r²SCAN+rVV10 with HSE06 band edges gives RuAl(110) bonded to Sr-terminated SrZrO3(101) (orthorhombic perovskite type) an electron barrier of 1.75 eV.